At the LDA level, BaPbAl₄S₈ (space group No. 89) shows a calculated band gap of 2.88 eV.
At the r2SCAN level, Ge substituting for As (8-fold site) in Sr2Ag4SbAs3 (space group C222) (1 in 9) shows an a-axis length of 6.290 Å, a unit-cell edge length b of 6.324 Å, a c of 11.63 Å, a mean dopant–neighbour distance over the 8 closest atoms of 2.953 Å and an atomic volume change ΔΩ/Ω_0 of -0.273 %.
According to HSE06, D03 Fe₃Al has a N(E) within ~0.4 eV of E_F of 0.526 states/eV per atom, a spin polarization ratio near the Fermi energy of -55.91 % and a maximum spin magnetic moment on a single atom of 2.953 μ_B. Experiment gives it an ordered moment of 2.14 μB (ordered bcc, for Fe, Fe site with eight Fe neighbours).
According to SevenNet-l3i5 (machine-learned potential), the (010) surface of Cu₂O₃ (space group No. 43) (t_film = 11.9 Å) has a γ_surf of 1.00 J/m2.
At the MGGAC level, Ge substituting for Ga (next to 6 Cr, 4 Ga and 4 Mn) in Cr3MnGa2 (space group P4mm) (1 in 8) shows a N(E) within ~0.4 eV of E_F of 0.726 states/eV per atom.
At the r2SCAN level, I substituting for Te in Hf3Te2 (space group I4/mmm) (1 in 10) shows a N(E) within ~0.4 eV of E_F of 0.502 states/eV per atom.
At the BEEF-vdW level, ordered Ga₀.₅Al₁.₅NAs (space group No. 156) shows a N(E) within ~0.4 eV of E_F of 0.115 states/eV per atom.
At the PBEsol level, Cu₂HgSiSe₂Te₂ (space group No. 42) shows a formation energy per atom of -0.16 eV/atom.
According to HSEsol, a (10-10) film of GdLa2O3 (about 9 Å thick (on the ordered crystal's own axes)) has a maximum spin magnetic moment on a single atom of 6.987 μ_B.
At the HSE06 level, a neutral Pt vacancy (next to 7 Cu, 2 Ge and 3 Pt) in Pt4Cu5Ge (space group P-1) (30-atom cell, from the pure elements) (remark: doubtful: it includes the strain energy of another functional's geometry) shows an energy of formation of 1.50 eV.
At the WC level, the (100) surface of PdZn₃ (space group No. 139) (t_film = 9.2 Å) (remark: doubtful: it includes the strain energy of another functional's geometry) shows a γ_surf of 1.47 J/m2.
According to PBEsol, Ga5NAs4 (space group Imm2) has a V/N of 19.9 Å³/atom.
At the LDA level, the (112̄0) surface of In₃Se (space group No. 166) (t_film = 9.8 Å) shows a N(E) within ~0.2 eV of E_F of 0.427 states/eV per atom.
According to PBEsol, a film, in (100) orientation, of ScHfIr₂ (~9 Å slab cut parallel to {110} of the cubic parent structure, with Rh occupying the outermost Ir sites) has a work function φ of 4.16 eV.
According to HSE06, the (101̄0) surface of Mn₂Rh₃Sb (space group No. 164) (t_film = 3.8 Å) has a calculated band gap of 0.00 eV.
According to r2SCAN, the (110) surface of KHgTlTe (space group No. 216) (t_film = 5.7 Å) (remark: doubtful: the cells may differ in a second way, such as a distortion that only some of them made, so their differences needn't come from the stated change) has a γ_surf of 0.16 J/m2.